Crystal & Space group & Theory & Remark & Result \\
\hline
AgNi2O4 & R-3m, No. 166 & DFT-HSE06 & - & max abs(m) in Ni atomic spheres 1.22 μ_B; max abs(m) in O atomic spheres 0.34 μ_B; max abs(m) in Ag atomic spheres 0.29 μ_B \\
EuF6W & C2/m, No. 12 & DFT-HSE06 & - & max abs(m) in Eu atomic spheres 6.66 μ_B; max abs(m) in W atomic spheres 1.02 μ_B \\
Cl8Fe2NaTl3 & C2, No. 5 & DFT-HSE06 & - & max abs(m) in Fe atomic spheres 3.48 μ_B \\
tetragonal O3PbV & - & DFT-HSE06 & - & max abs(m) in V atomic spheres 0.71 μ_B \\
Ag4F7Ni & P-1, No. 2 & DFT-HSE06 & - & max abs(m) in Ni atomic spheres 1.75 μ_B \\
Cl2K5O2 & C2/m, No. 12 & DFT-HSE06 & - & max abs(m) in O atomic spheres 0.50 μ_B \\
Cl3FeTl & C2/c, No. 15 & DFT-HSE06 & - & max abs(m) in Fe atomic spheres 3.58 μ_B \\
Sr2TmWO6 & C2/m & DFT-HSE06 & 4f moments left out & max abs(m) in W atomic spheres 0.41 μ_B \\